DFT results

| Crystal | Symmetry | Case | Method | Remark | Result |
|---|---|---|---|---|---|
| low quartz (SiO$_2$) | - | N in an interstitial position, spin magnetic moments of 1 and 0 μB in charge states -2 and -3, respectively, metastable in charge state -3 | DD-r²SCAN | one charge is never the lowest (negative U); an unsure charge correction | configuration coordinate displacement ΔQ for the -2/-3 transition 10.02 amu^½ Å; ΔR$_{max}$ between charge states -2 and -3 0.67 Å |
| monoclinic HfO$_2$ | - | N atom occupying an O lattice site, O site surrounded by 4 Hf atoms averaging 2.20 Å away, m$_{tot}$(q = 0) = 1 μB, m$_{tot}$(q = -1) = 0 μB, q = 0 not in its ground-state configuration | HSE06 | one charge is never the lowest (negative U) | configuration coordinate displacement ΔQ for the 0/-1 transition 3.10 amu^½ Å; ΔR$_{max}$ between charge states 0 and -1 0.17 Å |
| beta-Si3N4 | P63/m | interstitial Rh, net spin 1 μB at charge +2 and 2 μB at charge +1 | HSE06 | - | configuration coordinate displacement ΔQ for the +2/+1 transition 1.59 amu^½ Å; ΔR$_{max}$ between charge states +2 and +1 0.18 Å |
| Si | - | complex formed by a Si vacancy and a substitutional Al impurity, total magnetization (μB): 1 for q = 0, 2 for q = -1 | r2SCAN | the spin is unsure | configuration coordinate displacement ΔQ for the 0/-1 transition 0.46 amu^½ Å; ΔR$_{max}$ between charge states 0 and -1 0.03 Å |